When an In atom (bonded to 5 O at 2.05 to 2.19 Å) (the lower in coupling of 2 such) in amorphous oxide with a metal composition of In:Ga:Zn = 4:1:1 (quenched structure 5, no defects) is calculated with r2SCAN with semicore states (remark: such values missed their lab check, which had only other elements; a learned potential made the glass; the sign means little, as η is near 1), the nuclear quadrupole interaction constant C_Q(¹¹⁵In) is 191 MHz.

When Mo on Ti's site in rhombohedral BaTiO3 [R3m] is calculated with DD-RSH-CAM, the emission FWHM at 300 K for hole capture in charge state +1 is 0.76 eV.

We ran rev-vdW-DF2 on the band of the rock of NH2 bonded to Ge (one mode per cell) at the reacting site after the step NH3(g) → NH2* + H* (at neighbouring atoms of two dimers in one row (bare Ge and bare Ge)) on clean Si(001)-(2×1) surface (slab model with a cell area of 2.4 nm²) (remark: not checked against measurements; the product may have lower forms) and found that its IR intensity per cell from the dynamic dipole normal to the surface is 0.7 km/mol.

When the decomposition of chemisorbed or physisorbed Al(CH3)2Cl2 to surface-bound Al(CH3)2Cl and Cl on Al/Ru-terminated RuAl(110) is calculated with harmonic transition-state theory on RPBE//rev-vdW-DF2 (remark: no saddle was found on the path; further bonds break past the saddle), the log10 k_b (s⁻¹ per site, unit coverages) at 300 °C is 9.7.